DFT results

Within r2SCAN meta-GGA, a N_i center in baddeleyite (zirconium oxide) (net spin 0 μB at charge -1 and 1 μB at charge -2) (remark: a lower electronic state was found; one charge is never the lowest (negative U); one vibration describes it poorly; such values missed their lab check) is found to have a Huang Rhys factor (charge -1, from the geometry of charge -2) of 68, an effective phonon energy (charge -1, along the -1/-2 configuration coordinate) of 41 meV and an effective phonon energy (charge -2, along the -1/-2 configuration coordinate) of 31 meV.
Within HSE06 hybrid DFT, Zn on Hf's site in HfZrO4 [Pc] (net spin 0 μB at charge 0 and 1 μB at charge -1) (remark: one charge is never the lowest (negative U); one vibration describes it poorly; from an extrapolated curve; such values missed their lab check) is found to have a Huang Rhys factor (charge 0, from the geometry of charge -1) of 39 and a Huang Rhys factor (charge -1, from the geometry of charge 0) of 130.
F_O-H_i in α-quartz silicon dioxide [P3_221, #154] (net spin 1 μB at charge -1 and 0 μB at charge -2) was studied in HSE06 hybrid DFT (remark: it has rearranged away from the named sites; one charge is never the lowest (negative U); the pair isn't bound at some charges; one vibration describes it poorly; such values missed their lab check), where its Huang Rhys factor (charge -1, from the geometry of charge -2) equals 50, its effective phonon energy (charge -1, along the -1/-2 configuration coordinate) equals 31 meV, its Huang Rhys factor (charge -2, from the geometry of charge -1) equals 57, its effective phonon energy (charge -2, along the -1/-2 configuration coordinate) equals 33 meV and its emission width at 0 K (hole capture at charge -2) equals 0.63 eV.